With r2SCAN+rVV10, we obtain for B1-phase Al₀.₈₃Sc₀.₁₇N with La occupying 8.33% of cation sites (σ = 0, single SQS configuration, Al₃₆Sc₈La₄N₄₈) (remark: not checked against measurements) a lattice constant a of 4.288 Å.
Calculations on a Si atom (in CH3Cl2Si; bonded to C and 2 Cl, and to Si of the surface) of reacted SiMeCl3 (split into CH3Cl2Si (on Ni and Si) and Cl (on Si)) on clean (010)-oriented NiSi surface (Pnma convention, b shorter than a and c) (coverage 0.89 × 10¹⁴ cm⁻²) with RPBE ΔSCF on r2SCAN+rVV10 geometries (remark: not checked against measurements; the thin slab distorts; the surface is metastable, as it has a lower form; other products may be lower) yield a core-level Si 2p3/2 binding-energy shift (relative to Si bonded to C and 3 Cl in gaseous SiMeCl3, after adding the adsorbate-free surface's work function) of -3.09 eV.
With ωB97M-V/SMD//B3LYP-D4 with no outer waters, we obtain for the aqueous complexation reaction [MnF₂(H₂O)₄]⁺ + F⁻ = [MnF₃(H₂O)₃]⁰ + H₂O (remark: this method missed its lab check; the method's mean absolute error on like measurements is 8.1 log units) a log₁₀ K_bind (25 °C) of 17.9 and a standard Gibbs free energy of reaction at 25 °C of -102.1 kJ mol⁻¹.
Calculations on the gas-phase reaction RuCp2 + Si(NH2)4 → Ru(NH2)Cp + Si(NH2)3(cyclo[CHCHCHCHCH]) (second reactant: a molecular model of an amino group; surface modeled: silicon nitride) with PW6B95-D3(BJ)//ωB97X-D3(BJ) (remark: not checked against measurements; another of the model's groups binds in the highest saddle, which may lie too low) yield a relative enthalpy ΔH of the singlet TS in step 2 of 2 at 298 K (separated reactants as zero) of 285.2 kJ mol⁻¹.
Calculations on an O atom (bonded to 2 In and 1 Ga; 3.80 Å from the defect) at an O vacancy (charge 0; the missing O was bonded to 2 In and 1 Ga; nearest metals Ga at 1.7 Å, In at 2.0 Å, In at 2.5 Å, Zn at 2.9 Å and In at 3.0 Å) in a-InGaZnO₄ obtained at a quenching rate of 270 K ps⁻¹ with DFT-r2SCAN (remark: such values missed their lab check; a learned potential made the glass) yield a ¹⁷O NMR quadrupolar coupling parameter C_Q of 3.05 MHz and a quadrupolar asymmetry of 0.74.
With ωB97M-V//ωB97X-D3(BJ), we obtain for the gas-phase dissociative ionization e⁻ + Zn(CF3) → Zn + CF3⁺ + 2 e⁻ (remark: not checked against measurements) a 0 K thermochemical limit for the reaction of 9.65 eV.
Calculations on MoOCl4 adsorbed on a full inhibitor layer of aniline (bound by aniline → C6H6N* + ½ H2; 2.0 per nm²) on pristine W(110) (1.48 nm² supercell) with r2SCAN+rVV10 yield a minimum O(molecule)–W(surface) distance of 2.06 Å, a minimum Mo(molecule)–W(surface) distance of 2.69 Å, a height of the precursor Mo atom above the topmost heavy atom of the undisturbed layer of -0.4 Å and a total Bader charge of the adsorbed molecule of -2.65 e.
Calculations on a ruthenium atom occupying a gallium lattice site in 3C-gallium phosphide (spin-polarized, total moment 2 μB at charge state -1 and 3 μB at charge state -2) with DFT-r2SCAN (remark: the spin is unsure; such values missed their lab check) yield a Franck–Condon energy EFC in final charge state -1, from the ground-state geometry of initial charge state -2 of 0.16 eV, a Huang–Rhys factor in charge state -1, starting from the geometry of charge state -2 of 7.6, a ħΩ (charge -1, -1/-2 configuration coordinate) of 18 meV, a Franck–Condon energy EFC in final charge state -2, from the ground-state geometry of initial charge state -1 of 0.15 eV, a Huang–Rhys factor in charge state -2, starting from the geometry of charge state -1 of 7.4 and a ħΩ (charge -2, -1/-2 configuration coordinate) of 18 meV.
With transition-state theory on rev-vdW-DF2//r2SCAN+rVV10, we obtain for the reaction Hf(NEtMe)4 → Hf(NEtMe)3* + NEtMe* (Hf(NEtMe)4 = tetrakis(ethylmethylamido)hafnium) at a full inhibitor layer of acetic acid (bound by AcOH → C2H3O2* + ½ H2; 6.7 per nm²), less one molecule per cell, on bare Cu(111) (1.48 nm² cell, gas at 10 Pa) (remark: not checked against measurements; the inhibitors move aside, over an unknown barrier; with estimated vibrations) a log10(net TOF / s⁻¹) at 150 °C, without competing reactions of -16.9, a log10(net TOF / s⁻¹) at 250 °C, without competing reactions of -14.8 and a log10(net TOF / s⁻¹) at 350 °C, without competing reactions of -13.3.
Calculations on the gas-phase reaction Al(CH3)F2 → Al(CH3)F + F with r2SCAN-D4//PBE0-D3(BJ) (remark: not checked against measurements) yield a molar reaction enthalpy at 298 K of 646.7 kJ mol⁻¹.
Calculations on a niobium atom occupying a hafnium lattice site in HfSiO₄ (hafnium silicate) [I4₁/amd] with DFT-HSE06 (remark: this method missed its lab check on levels) yield a full width at half maximum of the emission band at 300 K for hole capture at charge 0 of 0.70 eV.
Calculations on InGaZnO₄ (space group R3m) doped with 3.1×10²¹ cm⁻³ Zr on 25% of the In sites (ordered uncharged dopants in a crystal with separate gallium and zinc layers, r2SCAN-optimized lattice of the undoped material, spin-orbit effects ignored) with TASK on r2SCAN geometries (remark: not checked against measurements) yield an εF − εc for rigid undoped-host bands at matched electron concentration of 1.899 eV and a density of states at the Fermi energy for a rigid-band model of the pristine host with equal electron density of 3.3e+21 per eV per cm³.